Computed values

orthorhombic Ba2Rh3Sn5 (space group Ibam) by r2SCAN -> EFG tensor eigenvalue Vzz for Ba 1.78 ×10²¹ V/m², EFG asymmetry (Ba) 0.87, Ba NQCC (absolute value) 10.1 MHz, highest NQR transition frequency for Ba 5.67 MHz